A chromium-for-copper substitution (Cr$_{Cu}$) in Cu$_{2}$HgSiTeS$_{3}$ [Cm, #8] (in the growth that favours it most) was studied in r²SCAN with HSE06 band edges, where its formation energy with Fermi level in mid gap equals 0.98 eV.